With r2SCAN+rVV10, we obtain for Cr3MoSe8 (space group #6) an EFG Vzz (Mo) of -8.88 ×10²¹ V/m², an electric field gradient asymmetry η at the molybdenum nucleus of 0.47, a magnitude of the Mo quadrupole coupling constant of 4.72 MHz and a highest nuclear quadrupole resonance frequency of molybdenum of 1.36 MHz. With r²SCAN, we obtain for Sc3Ru2Cu (space group P4/mmm) a density of states at the Fermi energy of 0.53 per eV per atom.